monoclinic HfO2 (P21/c, #14), Hg_Hf defect, most favourable atomic arrangement for each defect charge / HSE06 (remark: not checked against measurements) / ΔEf (q = 0) at a hydrostatic volume change ΔV/V0 = -1.5%: 186 meV / ΔEf (q = 0) at a hydrostatic volume change ΔV/V0 = +1.5%: -182 meV / strain-induced shift in formation energy under -2% in-plane biaxial strain on (001), charge state q = 0: 408 meV / strain-induced shift in formation energy under +2% in-plane biaxial strain on (001), charge state q = 0: -465 meV / change in defect formation energy at -1% strain under uniaxial stress along [100], charge state 0: 94 meV / change in defect formation energy at +1% strain under uniaxial stress along [100], charge state 0: -98 meV
diamond cubic Si (Fd-3m), B on Si's site next to interstitial Co, in its lowest form at each charge / HSE06 / ΔEf (q = 0) at a hydrostatic volume change ΔV/V0 = -1.5%: -121 meV / ΔEf (q = 0) at a hydrostatic volume change ΔV/V0 = +1.5%: 116 meV / formation energy relative to the unstrained crystal at -2% biaxial strain in the (001) plane, most stable orientation, defect charge 0: -203 meV / formation energy relative to the unstrained crystal at +2% biaxial strain in the (001) plane, most stable orientation, defect charge 0: 194 meV / ΔE_form (-1% strain, uniaxial stress ∥ [110], q = 0, most stable orientation): -58 meV / ΔE_form (+1% strain, uniaxial stress ∥ [110], q = 0, most stable orientation): 34 meV
alpha-quartz SiO2, Pd_Si defect, most favourable atomic arrangement for each defect charge / HSE06 (remark: the spin is unsure; the supercell may bias an open shell's anisotropy; not checked against measurements) / ΔEf (q = 0) at a hydrostatic volume change ΔV/V0 = -1.5%: 15 meV / ΔEf (q = 0) at a hydrostatic volume change ΔV/V0 = +1.5%: -11 meV / strain-induced shift in formation energy under -2% in-plane biaxial strain on (001), charge state q = 0: -65 meV / strain-induced shift in formation energy under +2% in-plane biaxial strain on (001), charge state q = 0: 79 meV / ΔE_form (-1% strain, uniaxial stress ∥ [100], q = 0, most stable orientation): -41 meV / ΔE_form (+1% strain, uniaxial stress ∥ [100], q = 0, most stable orientation): -33 meV
4H-SiC, Mo_i defect, most favourable atomic arrangement for each defect charge / HSE06 (remark: not checked against measurements) / change in defect formation energy at -1.5% volumetric strain under hydrostatic deformation, charge state +1, Fermi level at the VBM: 318 meV / change in defect formation energy at +1.5% volumetric strain under hydrostatic deformation, charge state +1, Fermi level at the VBM: -305 meV / E_form(ε_biax = -2%) − E_form(ε_biax = 0), (001) plane, q = +1, EF = EV: 1035 meV / E_form(ε_biax = +2%) − E_form(ε_biax = 0), (001) plane, q = +1, EF = EV: -807 meV / strain-induced shift in formation energy for the lowest-energy defect orientation, uniaxial stress along [100], -1% strain, q = +1, EF = E_VBM: 252 meV / strain-induced shift in formation energy for the lowest-energy defect orientation, uniaxial stress along [100], +1% strain, q = +1, EF = E_VBM: -147 meV
wurtzite AlN (P63mc), O on N's site next to Si on Al's site, in its lowest form at each charge / HSE06 (remark: not checked against measurements) / change in defect formation energy at -1.5% volumetric strain under hydrostatic deformation, charge state -1, Fermi level at the VBM: 61 meV / E_form(ε_biax = -2%) − E_form(ε_biax = 0), (001) plane, q = -1, EF = EV: 118 meV / strain-induced shift in formation energy for the lowest-energy defect orientation, uniaxial stress along [100], -1% strain, q = -1, EF = E_VBM: -4 meV